Ti3O (space group Fddd) by PBEsol => magnetic moment per atom 0.00 μB per atom